Calculated properties

An O atom (bonded to 1 Ga and 2 Zn; 3.67 Å from the defect) at interstitial H (charge -1; as H on metal; nearest metals In at 1.7 Å, Ga at 2.7 Å, Zn at 3.0 Å, Zn at 3.3 Å and Ga at 3.5 Å) in a-InGaZnO4 (low density, 5.24 g/cc) was studied in r²SCAN (remark: not checked against measurements; a learned potential made the glass; usually not the lowest form at this charge; without the cell's charged background, about 0.2 eV higher per unit of positive charge; with the core hole its sign may differ), where its initial-state chemical shift of the O 1s binding energy from its mean in the defect-free film equals -0.78 eV and its initial-state ΔBE(O 1s) vs. the same atom without the defect equals 0.16 eV.